Simulation summary

a-Si₅₃C₄₇ (at.%, density 2.259 g/cm³) was studied in r²SCAN+rVV10 (remark: a learned potential made the glass; this method failed its lab check; its conductivities tend to be low), where its k_AF (T = 300 K) equals 0.946 W/m·K and its thermal diffusivity a (T = 300 K) equals 0.538 mm²/s.
Interstitial Br in amorphous HfO2 was studied in hybrid DFT (HSE06) (remark: this method failed its lab check; a learned potential made the glass), where its CTL standard deviation across sites, (+1/0), relative to E_VBM equals 0.27 eV, its CTL standard deviation across sites, (0/-1), relative to E_VBM equals 0.44 eV and its CTL standard deviation across sites, (+1/-1), relative to E_VBM equals 0.25 eV.